Simulation summary

The neutral S_P defect in VCsP2S7 in No. 5 (33-atom supercell) was studied in GW (G₀W₀@r2SCAN) (remark: doubtful), where its theoretical widest gap in the density of states around E_F equals 0.873 eV and its theoretical energy of the lowest unoccupied state relative to the highest occupied state equals 0.873 eV.

The (110) surface plane of Ir2MnHf in No. 225 (4.4 Å thick layer) was studied in r2SCAN+rVV10, where its WF equals 4.3 eV.

The Te_P defect in Ag3PSe4 in No. 31 (substitution level 1/4) was studied in HSE06, where its substitution energy equals 1.7 eV.

Within PBEsol, Cd6TeSe5 in No. 1 is found to have a mean nearest-neighbour (NN) distance of selenium for a coordination number of 4 of 2.666 Å.

Within PET-OMat-S (machine-learned potential), Sn3GeCSi7 in No. 8 is found to have a Voigt–Reuss–Hill shear modulus of 36.95 GPa, an E_Hill of 94.63 GPa, a maximum zone-centre phonon frequency ω_max of the modelled cell of 689.0 cm-1, an isotropic Poisson ratio (VRH) of 0.280, an empirically estimated Vickers hardness of 5.580 GPa and a longitudinal acoustic velocity (polycrystalline average) of 5.429 km/s.

Within r2SCAN+rVV10, the W_Mg defect in antifluorite Mg2Si (substitution level 1/32) (remark: doubtful: the moment doesn't fit the electron count, so bands are partly filled on this k-mesh) is found to have a net spin magnetization integrated over the cell of 3.778 μ_B and a highest spin magnetic moment among all atomic sites of 1.609 μ_B.

Within PBEsol, the Nb_Ca defect in davemaoite (CaSiO3) in No. 221 (substitution level 1/8) is found to have a net spin magnetization integrated over the cell of 2.926 μ_B and a highest spin magnetic moment among all atomic sites of 2.042 μ_B.

Within TASK, the Re_Si defect in SiO2 in No. 182 (8.33% Re doping) is found to have a net spin magnetization integrated over the cell of 1 μ_B.

Al2TiSrBa2O9 in No. 164 was studied in MACE-MPA-0 (machine-learned potential), where its single-crystal elastic constant C44 equals 74.82 GPa, its maximum zone-centre phonon frequency ω_max of the modelled cell equals 623.6 cm-1, its mixing energy relative to Sr3TiAl2O9 and Ba3TiAl2O9 in the P-3m1 structure equals 3.872 meV/atom, its isotropic Poisson ratio (VRH) equals 0.281, its longitudinal acoustic velocity (polycrystalline average) equals 6.891 km/s and its transverse acoustic velocity v_T in polycrystalline form equals 3.801 km/s.

The (100) surface plane of MnSr2O3F in No. 129 (5.7 Å thick layer) was studied in HSE12s (remark: not the ground state; doubtful), where its CBM depth below vacuum equals 2.4 eV.

Within vdW-DF2, the (110) surface of Ca2AuBi in Fm-3m (7.9 Å film) (remark: doubtful: it includes the strain energy of another functional's geometry) is found to have a specific surface energy of 0.5 J/m².

The Zr_Ti defect in TiHfN2O in No. 107 (substitution level 1/5) was studied in SOGGA11, where its substitution energy equals -0.9 eV.